DFT results

TaNbO5 in Pm
functional: PBEsol
heat of formation: -2.83 eV per atom

CoPt3Si4 in Pm
functional: AM05
remark: doubtful: it includes the strain energy of another functional's geometry
heat of formation: -0.72 eV per atom

TiTaCN in P4/mmm
functional: PBE
heat of formation: -1.07 eV per atom

Al2CS in R3m
functional: PBEsol
heat of formation: -0.45 eV per atom